First-principles data

binary-encounter-Bethe (BEB) theory on G0W0 levels//ωB97X-D3(BJ) gives gaseous BCl2(NCO) (name: dichloro(isocyanato)borane) (remark: this method missed its lab check) a maximum of the total ionization cross section σ_ion(E) for electron collisions of 12.4 Å². binary-encounter-Bethe (BEB) theory on G0W0 levels//ωB97X-D3(BJ) predicts that gaseous Al(OH)3 (name: trihydroxoaluminium) (remark: this method missed its lab check) has a maximum of the total ionization cross section σ_ion(E) for electron collisions of 8.48 Å². binary-encounter-Bethe (BEB) theory on Hartree-Fock orbitals with an ωB97M-V threshold gives gaseous SiH2(CF3) (name: dihydrido(trifluoromethyl)silicon) (remark: this method missed its lab check) a maximum of the total ionization cross section σ_ion(E) for electron collisions of 7.68 Å². binary-encounter-Bethe (BEB) theory on Hartree-Fock orbitals with an ωB97M-V threshold gives gaseous SnH3(SiH3) (name: trihydrido(silyl)tin) (remark: this method missed its lab check) a maximum of the total ionization cross section σ_ion(E) for electron collisions of 9.73 Å². binary-encounter-Bethe (BEB) theory on G0W0 levels//ωB97X-D3(BJ) gives gaseous GeHMe (name: hydrido(methyl)germanium) (remark: this method missed its lab check) a maximum of the total ionization cross section σ_ion(E) for electron collisions of 7.93 Å². binary-encounter-Bethe (BEB) theory on G0W0 levels//ωB97X-D3(BJ) predicts that gaseous FeCp(NH2) (name: amido(cyclopentadienyl)iron) (remark: not checked against measurements) has a maximum of the total ionization cross section σ_ion(E) for electron collisions of 18.7 Å² and an E(σ_max) for electron-impact ionization of 78 eV. binary-encounter-Bethe (BEB) theory on G0W0 levels//ωB97X-D3(BJ) gives gaseous IrCp(C2H4)(CO) (name: carbonyl(cyclopentadienyl)(ethylene)iridium) (remark: not checked against measurements) a maximum of the total ionization cross section σ_ion(E) for electron collisions of 28.2 Å² and an E(σ_max) for electron-impact ionization of 73 eV. binary-encounter-Bethe (BEB) theory on Hartree-Fock orbitals with an ωB97M-V threshold gives gaseous BeBr (name: beryllium monobromide) (remark: this method missed its lab check) a maximum of the total ionization cross section σ_ion(E) for electron collisions of 6.32 Å². binary-encounter-Bethe (BEB) theory on G0W0 levels//ωB97X-D3(BJ) predicts that gaseous Ta(OEt)4 (name: tetraethoxotantalum) (remark: not checked against measurements) has a maximum of the total ionization cross section σ_ion(E) for electron collisions of 36.7 Å² and an E(σ_max) for electron-impact ionization of 77 eV. binary-encounter-Bethe (BEB) theory on G0W0 levels//ωB97X-D3(BJ) predicts that gaseous GaHEt2 (name: diethylhydridogallium) (remark: this method missed its lab check) has a maximum of the total ionization cross section σ_ion(E) for electron collisions of 16.0 Å². binary-encounter-Bethe (BEB) theory on G0W0 levels//ωB97X-D3(BJ) predicts that gaseous TiPhCl3 (name: trichloro(phenyl)titanium) (remark: not checked against measurements) has a maximum of the total ionization cross section σ_ion(E) for electron collisions of 27.3 Å² and an E(σ_max) for electron-impact ionization of 71 eV. binary-encounter-Bethe (BEB) theory on G0W0 levels//ωB97X-D3(BJ) predicts that gaseous AlMe2(CH2tBu) (name: dimethyl(neopentyl)aluminium) (remark: this method missed its lab check) has a maximum of the total ionization cross section σ_ion(E) for electron collisions of 24.9 Å². binary-encounter-Bethe (BEB) theory on Hartree-Fock orbitals with an ωB97M-V threshold gives gaseous P(OEt)3 (name: triethoxyphosphine) (remark: this method missed its lab check) a maximum of the total ionization cross section σ_ion(E) for electron collisions of 22.7 Å². binary-encounter-Bethe (BEB) theory on Hartree-Fock orbitals with an ωB97M-V threshold gives gaseous Pd(MeCp)(allyl) (name: (allyl)(methylcyclopentadienyl)palladium) (remark: not checked against measurements) a maximum of the total ionization cross section σ_ion(E) for electron collisions of 26.3 Å² and an E(σ_max) for electron-impact ionization of 76 eV. binary-encounter-Bethe (BEB) theory on Hartree-Fock orbitals with an ωB97M-V threshold gives gaseous As(OH)2 (name: dihydroxoarsenic) (remark: this method missed its lab check) a maximum of the total ionization cross section σ_ion(E) for electron collisions of 6.95 Å². binary-encounter-Bethe (BEB) theory on G0W0 levels//ωB97X-D3(BJ) predicts that gaseous ZrHCl2 (name: dichlorohydridozirconium) (remark: not checked against measurements) has a maximum of the total ionization cross section σ_ion(E) for electron collisions of 12.2 Å² and an E(σ_max) for electron-impact ionization of 66 eV.